Q: What does DFT-LDA give for U₂CrN₃ (Immm)?
A: The net magnetic moment μ is 0.00 Bohr magnetons per atom.

Q: What does TM give for Y replacing Hf in Hf₄AlP (P4/mcc) (1/16 substitution)?
A: The density of states N(E) averaged over approximately E_F ± 0.4 eV is 0.694 states/eV per atom.

Q: What does PET-MAD-S 1.6 (machine-learned potential) give for Mg2SeS (Fmm2)?
A: The G_Hill is 7.84 GPa, the polycrystalline Young's modulus (Hill) is 21.98 GPa, the mixing energy relative to MgSe and MgS in the I4̄3m structure is 1.167 meV per atom, the VRH Poisson's ratio is 0.402, the longitudinal acoustic velocity (polycrystalline average) is 4.708 km s⁻¹ and the polycrystalline shear wave velocity is 1.907 km s⁻¹.

Q: What does HSE06 hybrid DFT give for a neutral vacancy on the Te sublattice (site 4 of 5) in Ge₆STe₅ (Pm) (24-atom supercell)?
A: The computed largest gap near E_F is 0.688 eV and the computed energy gap between occupied and unoccupied states is 0.688 eV.

Q: What does DFT (PBEsol) give for a neutral vacancy on the Zn sublattice (site 4 of 4) in Mg₂Zn₄S₃Se₃ (Cm) (24-atom supercell) (remark: doubtful)?
A: The total magnetic moment per cell is 0.125 μ_B and the maximum spin magnetic moment on a single atom is 0.025 μ_B.

Q: What does PET-OMat-S (machine-learned potential) give for HfTiN (P3m1)?
A: The formation enthalpy is -1.27 eV per atom.

Task: estimate the HSE06 hybrid DFT result for a (101)-oriented surface of YCu₄Zn₂ (I4/mmm) (t_film = 7.8 Å).
Answer: computed E_gap 0.00 eV

Task: estimate the SevenNet-l3i5 (machine-learned potential) result for Y₂CuS₂Te₂O₁₄ (P1̄).
Answer: formation enthalpy -1.81 eV per atom

Q: What does r²SCAN+SOC give for Ti₇VC₄ (R3m)?
A: The density of states N(E) averaged over approximately E_F ± 0.4 eV is 0.599 states/eV per atom.

Task: estimate the r2SCAN meta-GGA result for a (110)-oriented surface of V₂Mo (I4/mmm) (t_film = 10.6 Å).
Answer: mean nearest-neighbour distance 2.549 Å, film thickness t from the outermost nuclear positions 8.592 Å and shortest interatomic contact 2.499 Å

Q: What does HSE06 hybrid DFT give for a neutral In interstitial in CsK2InCl6 (R3) (40-atom cell)?
A: The largest displacement of a host atom is 4.374 Å.

Task: estimate the AM05 result for the (001) surface of Y4PdNi (C2/c) (10.2 Å film) (remark: doubtful: it includes the strain energy of another functional's geometry).
Answer: surface energy γ 1.22 J m-2